DFT results

Formula, Space group, System, Theory, Remark, Result
Pt2GaSi, "P21/m, no. 11", slab: large, RPBE, −0.53 eV on another face, RPBE ΔE_ads(*H) -0.21 eV
Cu5Sn4, C2, "(20-1) surface, slab: large", RPBE, -, RPBE ΔE_ads(*H) 0.17 eV; *CO adsorption energy ΔE from RPBE -0.53 eV; energy of adsorption of H minus that of CO using the Hammer–Hansen–Nørskov revised PBE (RPBE) functional 0.71 eV
Ba4RuO6, "I4/mmm, no. 139", "(001) surface, slab: large", RPBE, -, RPBE ΔE_ads(*H) -0.38 eV; *CO adsorption energy ΔE from RPBE -0.71 eV; energy of adsorption of H minus that of CO using the Hammer–Hansen–Nørskov revised PBE (RPBE) functional 0.33 eV
Ti4Ta2Ga3C4, "P-6m2, no. 187", "(0001) surface, slab: large", RPBE, -, RPBE ΔE_ads(*H) -0.25 eV
B1 HfC, -, "(100) surface, slab: large", RPBE, -, RPBE ΔE_ads(*H) -0.39 eV
UTiNi2H6, "Amm2, no. 38", (102) surface, RPBE, -, RPBE ΔE_ads(*H) -0.81 eV; RPBE ΔE_ads(*N) -1.59 eV; hydrogen adsorption energy minus nitrogen adsorption energy calculated with the RPBE functional 0.78 eV
ordered Hg0.125Cd0.875Te, "F-43m, no. 216", (110) surface, RPBE, relaxed again to a volume 10% larger than its try's, RPBE ΔE_ads(*H) 1.19 eV
LiIrGa2, "Fm-3m, no. 225", (110) surface, RPBE, -, RPBE ΔE_ads(*H) -0.20 eV
Y5InAs4, "Cmcm, no. 63", -, RPBE, -, RPBE ΔE_ads(*H) 0.80 eV
NbPt12Ga3, "P4/mmm, no. 123", (114) surface, RPBE, -, RPBE ΔE_ads(*H) -0.45 eV; *CH3 adsorption energy ΔE from RPBE 0.63 eV; energy of adsorption of H minus that of CH3 using the Hammer–Hansen–Nørskov revised PBE (RPBE) functional -1.08 eV
LaPd5Al2, "I4/mmm, no. 139", (001) surface, RPBE, -, RPBE ΔE_ads(*H) -0.59 eV
LiCr4N5, C2/m, (31-2) surface, RPBE, -, RPBE ΔE_ads(*H) -0.44 eV; RPBE ΔE_ads(*Cl) -0.54 eV; hydrogen adsorption energy minus chlorine adsorption energy calculated with the RPBE functional 0.10 eV
ordered Mg0.5Zn0.5Rh2Te, "P4mm, no. 99", "(001) surface, slab: large", RPBE, -, RPBE ΔE_ads(*H) -0.33 eV; *OOH adsorption energy ΔE from RPBE 4.67 eV; energy of adsorption of H minus that of OOH using the Hammer–Hansen–Nørskov revised PBE (RPBE) functional -4.99 eV
La6SnTe7, "P21, no. 4", (100) surface, RPBE, -, RPBE ΔE_ads(*H) -0.18 eV; *CO adsorption energy ΔE from RPBE -0.66 eV; energy of adsorption of H minus that of CO using the Hammer–Hansen–Nørskov revised PBE (RPBE) functional 0.48 eV
ThPd5Cd2, "I4/mmm, no. 139", -, RPBE, −0.46 eV and −0.49 eV on other faces, RPBE ΔE_ads(*H) -0.04 eV
Rh2SnTe, "P21/c, no. 14", (100) surface, RPBE, -, RPBE ΔE_ads(*H) -0.21 eV
Ti3Ag2ZnGa6, "P4/mmm, no. 123", "(113) surface, slab: large", RPBE, -, RPBE ΔE_ads(*H) -0.21 eV
ordered Rh2ZnSn0.5Ge0.5, "P4/mmm, no. 123", (112) surface, RPBE, -, RPBE ΔE_ads(*H) -0.42 eV
Re2Ga3, "I4/mmm, no. 139", "(001) surface, slab: large", RPBE, -, RPBE ΔE_ads(*H) 0.34 eV
LuNiAg, "Cmcm, no. 63", (010) surface, RPBE, -, RPBE ΔE_ads(*H) 0.14 eV; *CO adsorption energy ΔE from RPBE -0.27 eV; energy of adsorption of H minus that of CO using the Hammer–Hansen–Nørskov revised PBE (RPBE) functional 0.41 eV
Ni13Al2Te5, "I4/m, no. 87", (001) surface, RPBE, -, RPBE ΔE_ads(*H) -0.05 eV
TiCuGe, "I4/mmm, no. 139", (114) surface, RPBE, -, RPBE ΔE_ads(*H) -0.53 eV; RPBE ΔE_ads(*N) -0.44 eV; hydrogen adsorption energy minus nitrogen adsorption energy calculated with the RPBE functional -0.09 eV
Ir9Pt12Cu2Zn4, "P-31m, no. 162", "(0001) surface, slab: large", RPBE, -, RPBE ΔE_ads(*H) -0.02 eV; *OOH adsorption energy ΔE from RPBE 4.60 eV; energy of adsorption of H minus that of OOH using the Hammer–Hansen–Nørskov revised PBE (RPBE) functional -4.62 eV
YCoGe2, "Cmcm, no. 63", (131) surface, RPBE, -, RPBE ΔE_ads(*H) -0.25 eV